Simulation summary

| Crystal | Symmetry | System | Theory | Remark | Result |
|---|---|---|---|---|---|
| YZr3Ir2 | Pmc21 | (001) surface, ending in Zr over Ir, Ir, Zr and Zr and, on the other side, ending in Y over Zr | r2SCAN | - | mean surface energy 1.76 J/m²; mean tensile surface stress averaged over directions 2.7 N/m |
| c-boron nitride | - | sulfur-for-nitrogen substitution complexed with a carbon-for-boron substitution | HSE06 | C_B–S_N(0) can rearrange into a lower defect; C_B–S_N(-2) can rearrange into a lower defect; C_B–S_N(-2) has rearranged away from the named sites; C_B–S_N can rearrange into a lower defect | transition level above valence band (0/-2) 5.62 eV; transition level below conduction band (0/-2) 0.17 eV |